DFT results

1. a-InGaZnO4 at a low density of 5.53 g/cm³, O atom (bonded to 3 In; 2.77 Å from the defect) at an O vacancy holding two H (charge +2; as one H on metal and a hydroxyl; the missing O was bonded to 1 In, 1 Ga and 1 Zn; nearest metals Zn at 1.9 Å, In at 2.1 Å, Ga at 2.7 Å, Zn at 3.4 Å and Zn at 3.4 Å): r2SCAN meta-GGA (remark: not checked against measurements; a learned potential made the glass; without the cell's charged background, about 0.2 eV higher per unit of positive charge; with the core hole its sign may differ) initial-state ΔBE(O 1s) vs. the O mean in the defect-free film 0.08 eV, O 1s BE shift (initial state only, same atom, defective minus pristine) 0.16 eV